complex of one oxygen vacancy and 2 hydrogen atoms near the m-HfO2(001)/a-SiO2 interface, 5.9 Å into the monoclinic HfO2 from interface 1 | TASK (remark: one site in one model; one charge is only metastable; the passivant doesn't stay bonded at the defect; its depth differs with its charge; the same calculation in HSE06 missed its lab check) | thermodynamic transition level ε(+3/+2) referenced to the valence band maximum of monoclinic HfO2 -1.03 eV